DFT results

r²SCAN run on monoclinic Au2AsPO8 in C2, No. 5 finished: elastic Debye temperature = 228.9 K